Q: What does G0W0@ωB97X-D3(BJ)//ωB97X-D3(BJ) give for gaseous BCl2(Me-amd) (name: dichloro(N,N'-dimethylacetamidinato)borane) (remark: not checked against measurements)?
A: The binding energy of occupied level 23 (counted from the highest, with levels of like energy grouped) is 31.0 eV.